LAK on r²SCAN geometries predicts that a Zn atom (bonded to 4 O at 1.91 to 2.07 Å) in amorphous In-Zn-O with In:Zn = 1:2 (defect-free, melt-quenched sample 4) (remark: such values missed their lab check; a learned potential made the glass) has an electric quadrupole interaction constant C_Q(⁶⁷Zn) of -19.9 MHz.
r²SCAN+rVV10 gives (0001)-oriented wurtzite-type Al0.86Sc0.14N between Co(0001) electrodes at zero bias (8 cation planes thick, ordered alloy with zigzag chains of the rarer cation, hcp Co strained to fit the film, abrupt single-domain model, at the interface that the polarization points away from) (remark: not checked against measurements; an electrode reconstructed) an interfacial N–Co contact density (N in the film, Co in the electrode) of 19.7 per nm², a shortest N(film)–Co(electrode) distance of 2.04 Å, an average N–Co contact length (N in the film, Co in the electrode) of 2.16 Å, an interfacial Al–Co contact density (Al in the film, Co in the electrode) of 16.4 per nm², a shortest Al(film)–Co(electrode) distance of 2.54 Å and an average Al–Co contact length (Al in the film, Co in the electrode) of 2.73 Å.
ωB97M-V//ωB97X-D3(BJ) gives the post-reaction complex of the gas-phase protolysis MoH(O)2Cl + H2 → MoH2(O)2 + HCl (multiplicity = 1) (remark: not checked against measurements) a ΔH(298 K) relative to separated reactants of 107.1 kJ mol⁻¹.
HSE06-D3(BJ)//r²SCAN+rVV10 gives the reaction La(DME)* + 3 Cl* → La vacancy + LaCl3(DME)(g) (DME = 1,2-dimethoxyethane) at a top La atom (originally bonded to 8 Cl) on (10-10) LaCl3 surface (1.96 nm² slab cell) (remark: not checked against measurements) an energy cost of releasing the etch product from the surface into the gas phase of 4.57 eV.
HSE06 hybrid DFT gives an O vacancy with added F near the interface of SiO2 on the polar faces of 4H-SiC (d = 5.0 Å into a-SiO2 from interface 1, 4H-SiC(0001) Si face / a-SiO2) (remark: one site in one model; not checked against measurements) a passivation energy (negative if exothermic) relative to molecular F2, for EF at the 4H-SiC mid-gap of -4.50 eV and a reaction energy for defect + HF → passivated defect + 1/2 H2 (negative if exothermic), Fermi level at midgap of 4H-SiC of -1.59 eV.
TASK predicts that an In vacancy near the interface of HfO2 on In-terminated InAs(001) (3.5 Å into the InAs from interface 2, the lower cation-terminated (001) face of InAs against HfO2, at a site bonded to 4 As) (remark: one site in one model; a nearby site is lower; a lower state of another sort isn't counted; not converged with the cell's size; the same calculation in HSE06 missed its lab check) has an effective correlation energy U_eff at charge state -2 of -0.42 eV.
GGA-PBEsol predicts that N hopping between interstitial positions in sphalerite (ZnS) (path: the lowest for long-range travel, charge -1) (remark: a rival form or path lies close; not checked against measurements) has a lowest principal value of the elastic dipole difference, saddle point minus orientation-averaged ground state (positive = expansive) of -3.8 eV, a second-largest eigenvalue of the migration dipole tensor P_sad − ⟨Pgs⟩, ground state averaged over its orientations, positive sign for dilation of 0.6 eV and a largest eigenvalue of ΔPij = Pij(saddle) − ⟨Pij(ground state)⟩ averaged over orientations (positive for lattice expansion) of 3.9 eV.
r²SCAN ΔSCF on r²SCAN+rVV10 geometries predicts that a Cl atom (bonded to B, and to 2 Hf of the surface; one of 2 alike) of intact adsorbed BCl3 on bare monoclinic HfO2(001) (coverage 0.95 per nm²) (remark: not checked against measurements; the surface is metastable, as it has a lower form; at best metastable, as a reacted form is lower; a bond of the surface opens) has a Cl 2p3/2 binding energy shift relative to Cl bonded to B in gas-phase BCl3 of -1.67 eV, an initial-state contribution to the Cl 2p3/2 core-level shift relative to Cl bonded to B in gas-phase BCl3 of 0.10 eV and a final-state term of ΔBE(Cl 2p3/2) vs. gas-phase BCl3 (reference Cl bonded to B) of -1.77 eV.
r²SCAN on HSE06 geometries predicts that the B_C–Cl_C center in 4H-SiC (4H polytype, charge +1, spin 1/2, on the hexagonal site of C and the quasi-cubic site of C, about Cs symmetry, nucleus: Si with 3 C at 1.83 to 1.84 Å, 1 Cl at 2.49 Å and 3 Si at 2.61 to 2.62 Å, with the most spin) has a spin density integrated over the atom's Voronoi cell of 0.338 electrons.
GGA-PBEsol predicts that the band of the antisymmetric Si-C stretch of CH3 bonded to Si (mixed with the rock of CH3 bonded to Si; one mode per cell) at the reacting site after the step O-H* + SiMe3(NMe2) → O-SiMe3* + HNMe2 on α-cristobalite SiO2(101) surface with 4.9 single silanol groups per nm² (1.6 nm² per periodic cell) (remark: not checked against measurements; the product may have lower forms; less sure, as it couples to atoms that were held) has an IIR per cell (E ⊥ surface) of 0.0 km/mol.
r²SCAN+rVV10 predicts that perovskite-phase SrTiO3 with 2 erbium substituted for titanium and 1 oxygen vacancy for every 8 formula units (lowest-energy config. found, stress = 0, SG P1, pseudocubic a ≤ b ≤ c) (remark: not checked against measurements; omits the quantum motion that keeps real SrTiO3 non-polar; includes local shifts around the defects) has an average a-axis polar displacement of titanium atoms of 0.017 Å, a mean polar displacement Δ_Ti along b of 0.076 Å and a mean polar off-centring of titanium along the c axis of 0.070 Å.
r²SCAN+rVV10//rev-vdW-DF2 gives the reaction CH2CNCCH2* → CH2CNCCH* + H* on Co/Si-terminated CoSi2(110) (remark: the same calculation in rev-vdW-DF2 missed its lab check) an activation energy from the adsorbed reactant of 0.85 eV.
PBEsol ΔSCF on HSE06 geometries gives an O atom (bonded to 1 B at 1.36 Å and 1 Si at 1.63 Å with an angle of 141°; bonded to the added B; 1.7 Å into the amorphous SiO2 from the interface) at a Si dangling bond (backed by two O and one Si) with B in place of the Si (charge 0; 1.0 Å into the amorphous SiO2 from the interface) in a stack of SiO2 on Si(110) (remark: atoms' shifts narrowly missed their lab check; one small model of the interface) an O 1s BE shift vs. the same atom without the defect of 0.36 eV, an initial-state term of ΔEB(O 1s) relative to the same atom in the defect-free model of 0.42 eV and an O 1s ΔBE, final-state part (with defect minus without, same atom) of -0.06 eV.
binary-encounter-Bethe (BEB) theory on G0W0 levels//ωB97X-D3(BJ) gives gaseous MnCpF (name: (cyclopentadienyl)fluoromanganese) (remark: not checked against measurements) a total EI cross section (70 eV) of 15.8 Å², a total EI cross section (100 eV) of 15.9 Å², a total EI cross section (200 eV) of 13.3 Å², a total EI cross section (500 eV) of 8.22 Å² and a total EI cross section (1000 eV) of 5.10 Å².
transition-state theory on r²SCAN+rVV10 predicts that one H2O molecule in GeSe (amorphous) (remark: not checked against measurements; a learned potential made the glass; may hold only below about 10^4 Pa; uncertain by an order of magnitude or more; a real film may be far more permeable; in some cells a lower path may be missing, or what the saddle joins is unconfirmed, or the barrier is only a lower bound for its path) has a decadic logarithm of the gas permeability coefficient in mol/(m s Pa), low-concentration limit, 25 °C, median of 5 model cells of -26.6.
ωB97X-D3(BJ) gives the gas-phase protolysis Pt(OH)Cl(CO)2 + H2O → Pt(OH)2(CO)2 + HCl a length of the reacting Pt–Cl bond in the first reactant of 2.28 Å, a Mayer bond order of the reacting Pt-Cl bond in the first reactant of 0.80, a Hirshfeld atomic charge on platinum in reactant 1 of 0.36 e, a bond distance d(H–O) (reactant 2, reacting bond) of 0.96 Å and a BO_Mayer(H–O) of the reacting bond in reactant 2 of 1.00.